Calculated properties

We ran r²SCAN+SOC on trigonal Zr27O49 in P3m1, trigonal ((11-20) plane strained biaxially by -0.8%) and found that its calculated band gap is 0.25 eV.

When orthorhombic TiCuGa2 in Cmcm, orthorhombic is calculated with HSE12, the calculated band gap is 0.00 eV.

We ran MVS on alpha-quartz SiO2 in P3221 (+4.5% shear strain between [0001] and [11-20]) and found that its calculated band gap is 6.88 eV. In the lab, unstrained SiO2 (quartz, P3121) shows a band gap of 9.0 eV (approximate).

When cubic lithium orthoarsenate in P-43n, cubic is calculated with PBEsol, the mean electron effective mass is 0.57 m_e.

We ran HSE06 on cubic IrZn7 in Fm-3m, cubic and found that its density of states within about 0.2 eV of the Fermi level is 0.262 states/eV per atom.

When ScAlSi2 in P-3m1 (on the lattice of YAlSi2) is calculated with HSE06, the calculated band gap is 0.00 eV.

When trigonal ordered PtS1.5Se0.25Te0.25 in P3m1, trigonal is calculated with r²SCAN+rVV10, the volume is 19.7 Å³/atom.

We ran LDA on tetragonal MnRu2PtNi4 in P4/mmm, tetragonal and found that its orbital moment of the most magnetic element is 0.039 μB, its Poisson's ratio (Hill average) is 0.305, its longitudinal speed of sound in a polycrystal is 5.960 km/s, its transverse speed of sound in a polycrystal is 3.158 km/s and its elastic Debye temperature is 464.7 K.